Q: What does DFT (r2SCAN) give for RuPdP in No. 216?
A: The lattice constant a is 5.562 Å, the density is 9.207 g/cm³ and the mean distance to the nearest neighbour is 2.408 Å.